First-principles data

tetragonal Fe1 Zn2 Zr3 (space group #123) was studied in PET-OMat-S (machine-learned potential), where its bulk modulus equals 112 GPa. Within HSE12, tetragonal Al1 Mn1 Mo1 (space group #129) is found to have a bulk modulus of 183 GPa. Within GGA-PBEsol, tetragonal K3 Na4 Rb1 S4 (space group #107) is found to have a bulk modulus of 25 GPa. ScYN2 (space group Cmmm) was studied in GGA-PBEsol, where its bulk modulus equals 187 GPa.